Calculated properties

1. perovskite SrHfO3 with 1 Ta for Hf and 1 N for O in 8 formula units, lowest arrangement found, stress-free, space group P1: r2SCAN+rVV10 (remark: not checked against measurements) relative contribution of O orbitals to the CB edge 0.07, relative contribution of Sr orbitals to the CB edge 0.06